{"formula": "TaIrSi", "sg": "F-43m", "xc": "AM05", "ΔE_f [eV per atom]": -0.71}
{"formula": "3R-tungsten disulphide", "case": "[11-20]–[0001] shear strain: +6.75%", "xc": "r²SCAN+D3(BJ)", "E_strain [meV per atom]": 4.083, "shear stress [GPa]": 1.045}
{"formula": "ZnTlF3", "sg": "Pm-3m", "xc": "DFT (PBEsol)", "relative permittivity ε_r (electronic contribution, averaged over directions)": 3.547, "long-wavelength index of refraction (isotropic average)": 1.883, "optical birefringence (extraordinary minus ordinary)": 0.000}
{"formula": "Zr2AgAuZn2", "sg": "P-6m2", "case": "at a pressure of 2.5 GPa", "xc": "HSE06 hybrid DFT", "calculated energy band gap [eV]": 0.00}
{"formula": "LaNiIn3", "sg": "I-4m2", "xc": "AM05", "density of states N(E) averaged over approximately E_F ± 0.2 eV [states/eV per atom]": 0.641}
{"formula": "Zn3SeTe2", "sg": "P3m1", "xc": "Stillinger-Weber (force field)", "remark": "without LO-TO splitting", "highest phonon wavenumber at q = 0 (without LO–TO splitting) [cm⁻¹]": 310}
{"formula": "InScO2", "sg": "R-3m", "xc": "DFT (PBEsol)", "volume [Å³ per atom]": 15.2}
{"formula": "ordered Cu2Al0.5Ga0.5S3", "sg": "Cm", "xc": "DFT (PBEsol)", "density of states N(E) averaged over approximately E_F ± 0.4 eV [states/eV per atom]": 0.491}